formula & symmetry & system & theory & remark & result \\
\hline
Ni4Cu3Zn & I4/mmm & Al substituting for Zn, 1 in 4 & DFT-HSE06 & - & mean density of states in a window of roughly ±0.4 eV centred on EF 0.345 states/eV per atom \\
Fe3Co2Ni7 & C2 & - & HSEsol & - & mean density of states in a window of roughly ±0.4 eV centred on EF 0.203 states/eV per atom; spin polarization around the Fermi energy 6.75 %; largest atomic spin magnetic moment 3.366 μ_B \\
ZnIn2SnO6 & R3 & Sb substituting for Sn, 1 in 7 & DFT-r2SCAN & - & lattice parameter along the a axis 5.409 Å; unit-cell edge length c 14.34 Å; average distance from the dopant site to its 6 nearest neighbors 2.024 Å; per-atom volume change ΔV/V0 0.513 % \\
BaInP & - & (100) film, about 8 Å thick (on the ordered crystal's own axes), with Ca for the outermost Ba & DFT-PBEsol & - & calculated energy band gap 0.00 eV \\
(100) AcAsOZn surface & P4/nmm & 4.1 Å film & DFT-HSE06 & - & surface energy 0.77 J/m2 \\
(110) Mo2Ti surface & I4/mmm & 4.4 Å film & DFT-r2SCAN & - & surface energy 2.70 J/m2 \\
Lu2Si2O7 & C2/m & Hf substituting for Lu, 1 in 6 & BLYP & doubtful: differences from other cells or methods may come from unequal k-meshes, smearings or other settings & largest atomic spin magnetic moment 0.566 μ_B \\
MoSe3SnTe & Pm & 2D form, 1 layer & MVS & doubtful & work function Φ 5.81 eV \\
Cd3Zn3TeS3Se2 & Cm & neutral S vacancy (site 3 of 3), 36-atom cell, from the pure elements & MACE-MPA-0+D3(BJ) (machine-learned potential) & - & formation energy 2.61 eV \\
ordered Ta0.25Nb0.75C & Pm-3m & point defect W_Ta, 1 in 4 & DFT-PBEsol & - & lattice parameter along the a axis 4.440 Å; average distance from the dopant site to its 6 nearest neighbors 2.210 Å; per-atom volume change ΔV/V0 -0.475 % \\
(101) AgCu5Pt4 surface & P4/mmm & 8.1 Å film & DFT (LDA) & doubtful: it includes the strain energy of another functional's geometry & surface energy 2.46 J/m2 \\
211 MAX phase AlCTa2 & - & - & HISS & - & mean density of states in a window of roughly ±0.4 eV centred on EF 0.248 states/eV per atom \\